First-principles data

tetragonal Mg2Te5Zn3 (space group I-4m2, No. 119), Zn_Mg⁰ center, calculated in a cell of 30 atoms / DD-r2SCANH / calculated widest gap near the Fermi level: 2.783 eV / calculated gap between filled and empty levels: 2.783 eV
trigonal BaHInSn (space group P3m1, No. 156), Pb_In center, site fraction 1/9 / HSE06 / calculated widest gap near the Fermi level: 0.214 eV / calculated gap between filled and empty levels: 0.000 eV
tetragonal C3Si5 (space group I-42m, No. 121), Sb_Si center (4-fold site), 2.5% Sb-doped / HSE06 / calculated widest gap near the Fermi level: 0.589 eV / calculated gap between filled and empty levels: 0.000 eV
Ga5AlP4Sb2 (space group Pmm2) / HSE06 / calculated widest gap near the Fermi level: 1.022 eV / calculated gap between filled and empty levels: 1.022 eV
tetragonal AuCs2F6Na (space group I4/mmm, No. 139), S_F center (6-fold site), site fraction 1/18 / HSE06 / calculated widest gap near the Fermi level: 2.311 eV / calculated gap between filled and empty levels: 1.858 eV / net spin moment of the cell: 1 μB / largest spin moment on one atom: 0.518 μB
cubic F6Fr2GaRb (space group Fm-3m, No. 225), Al_Ga center, site fraction 1/4 / HSE06 / calculated widest gap near the Fermi level: 7.758 eV / calculated gap between filled and empty levels: 7.758 eV
tetragonal AgGaS2 / DD-RSH-CAM / calculated widest gap near the Fermi level: 2.716 eV / calculated gap between filled and empty levels: 2.716 eV [expt.: band gap = 2.56 eV]
rhombohedral Cd6S4SeTe (space group R3, No. 146), Al_Cd center (next to 3 S and 1 Se), site fraction 1/12 / HSE06 / calculated widest gap near the Fermi level: 1.312 eV / calculated gap between filled and empty levels: 0.000 eV